Within r2SCAN with semicore states, an In atom (bonded to 5 O at 2.08 to 2.25 Å) in amorphous InGaZnO4 cooled from the melt at 270 K/ps (non-defective cell, melt-quench realization 5) (remark: such values missed their lab check, which had only other elements; a learned potential made the glass) is found to have a ¹¹⁵In C_Q of 276 MHz.